[r2SCAN meta-GGA] Ta₄Ba₅O₁₄ (C2/m, monoclinic): magnetic moment = 0.00 μB per atom
[r2SCAN meta-GGA] TiAl₂₃GdGe₅O₄₈ (P1, triclinic) (remark: the magnetic order is undecided): magnetic moment = 0.09 μB per atom
[HSE06 hybrid DFT] BeZnS₂ (Pna2₁, orthorhombic): magnetic moment = 0.00 μB per atom
[HSEsol] LiKS (P4/nmm, tetragonal): magnetic moment = 0.00 μB per atom
[r2SCAN meta-GGA] Ca₃CdO₈ (P2, monoclinic): magnetic moment = 0.00 μB per atom
[r2SCAN meta-GGA] CeBN₂ (R3̄c, rhombohedral): magnetic moment = 0.25 μB per atom
[r²SCANh] Cu₂₄As₇PoS₃₁Cl (Cm, monoclinic): magnetic moment = 0.00 μB per atom
[r²SCAN+rVV10] TcHg₇Mg₇LiSe₈S₈ (Pm, monoclinic): magnetic moment = 0.00 μB per atom
[r²SCANh] Zn₁₆RuGe₈Si₇As₃₂ (P4̄, tetragonal): magnetic moment = 0.00 μB per atom
[DFT (PBEsol)] langasite-type Ga₂Sr₃Ge₄O₁₄: magnetic moment = 0.00 μB per atom
[r2SCAN meta-GGA] Ti₂ThO₆ (C2/c, monoclinic): magnetic moment = 0.00 μB per atom
[r2SCAN meta-GGA] TaHfSc₂KN₅ (R3m, rhombohedral): magnetic moment = 0.00 μB per atom
[r²SCAN+rVV10] Zr₄HfSc₇Sr₄AsS₂₃ (P1, triclinic): magnetic moment = 0.00 μB per atom
[r²SCAN+rVV10] Y₂SrSe₄ (Pnma, orthorhombic): magnetic moment = 0.00 μB per atom
[r2SCAN meta-GGA] LiB₄ (P2/m, monoclinic): magnetic moment = 0.00 μB per atom
[r2SCAN meta-GGA] B2 CdLa: magnetic moment = 0.23 μB per atom
[r2SCAN meta-GGA] Ni4Ga3Ge4 (R3m): magnetic moment = 0.00 μB per atom
[HSEsol] CaHgO2 (R-3m): magnetic moment = 0.00 μB per atom
[DFT (PBEsol)] RhTa₆Te (Cmcm, orthorhombic): magnetic moment = 0.00 μB per atom
[r²SCAN+rVV10] HgU₂O₁₆Se₃ (P1̄, triclinic): magnetic moment = 0.00 μB per atom
[r²SCAN+rVV10] PbP₂N₄ (Pna2₁, orthorhombic): magnetic moment = 0.00 μB per atom
[HSE06 hybrid DFT] Hg₃Si₄O₈ (R3̄m, rhombohedral): magnetic moment = 0.00 μB per atom
[HSE06 hybrid DFT] Be₄SiN₄ (Pnnm, orthorhombic): magnetic moment = 0.00 μB per atom
[r2SCAN meta-GGA] Ta₂La₅O₁₂ (C2/m, monoclinic): magnetic moment = 0.00 μB per atom
[r²SCAN+rVV10] TlGeAsO₆ (P2/m, monoclinic): magnetic moment = 0.00 μB per atom
[r2SCAN meta-GGA] SrMg2P2 (P-3m1): magnetic moment = 0.00 μB per atom
[r2SCAN meta-GGA] Co₂Tb₂I (P6₃/mmc, hexagonal) (remark: 4f moments left out; the magnetic order is undecided): magnetic moment = 0.55 μB per atom
[r²SCAN+rVV10] NiTe3 (P2/m): magnetic moment = 0.00 μB per atom
[r2SCAN meta-GGA] PbSiC₂ (R3m, rhombohedral): magnetic moment = 0.00 μB per atom
[r2SCAN meta-GGA] Ni₁₂Nd₂P₇ (P6̄, hexagonal) (remark: 4f moments left out): magnetic moment = 0.00 μB per atom
[r²SCAN+U] MoWO₆ (Pmn2₁, orthorhombic): magnetic moment = 0.00 μB per atom
[r2SCAN meta-GGA] WTa₂CsTe₂S₄ (Amm2, orthorhombic): magnetic moment = 0.00 μB per atom